Simulation summary

When Li₂CuCl₃ (space group No. 139) is calculated with DFT (LDA) (remark: doubtful: it includes the strain energy of another functional's geometry), the ΔHf is -1.45 eV per atom. We ran DFT (r2SCAN) on Ta₃Si₅C₈ (space group No. 156) and found that its theoretical energy band gap is 0.00 eV. When ScBiS (space group No. 129) is calculated with optPBE-vdW (remark: doubtful: the k-mesh, or the interpolation on it, may be too coarse), the DOS near EF (about ±0.2 eV) is 0.128 states/eV per atom. We ran DFT (r2SCAN) on Y2O2Te (space group I4/mmm) (-1% biaxial strain in the (110) plane) (remark: without LO-TO splitting) and found that its highest optical phonon frequency at Γ is 531 cm-1.